DFT results

PBEsol on HSE06 geometries run on hexagonal La2O3 (P-3m1), oxygen divacancy (Va(O)–Va(O)), charge -3, spin 3/2, on the O site with 4 La at a mean 2.39 Å and the O site with 4 La at a mean 2.39 Å, about C2h symmetry, nucleus: O with 4 La at 2.35 to 2.45 Å, 4.59 Å from the atom with the most spin, mean of 2 alike (remark: the ground state is unsure; the sign means little, as η is near 1) finished: nuclear quadrupole coupling constant of ¹⁷O = -0.66 MHz
r2SCAN on HSE06 geometries run on zircon-type HfSiO4, pair made of nitrogen substituting for oxygen and a vacant oxygen site (N(O)–Va(O)), charge +2, spin 1/2, about Cs symmetry, nucleus: O with 1 Si at 1.63 Å and 2 Hf at 2.12 to 2.30 Å, 2.71 Å from the atom with the most spin, mean of 2 alike (remark: the sign means little, as η is near 1) finished: nuclear quadrupole coupling constant of ¹⁷O = -2.57 MHz
r2SCAN on HSE06 geometries run on α-quartz SiO2 (P3221), oxygen divacancy (Va(O)–Va(O)), charge +1, spin 1/2, about C1 symmetry, nucleus: O with 2 Si at 1.61 to 1.62 Å, 3.41 Å from the atom with the most spin (remark: this charge is never the stable one) finished: nuclear quadrupole coupling constant of ¹⁷O = -5.15 MHz, Voronoi spin population of the atom = 0.007 electrons
r2SCAN on HSE06 geometries run on B4 ZnO, vacant zinc site (Va(Zn)), charge -1, spin 1/2, about Cs symmetry, nucleus: O with 4 Zn at 1.96 to 1.99 Å, 3.01 Å from the atom with the most spin, mean of 2 alike finished: nuclear quadrupole coupling constant of ¹⁷O = -0.58 MHz, Voronoi spin population of the atom = 0.038 electrons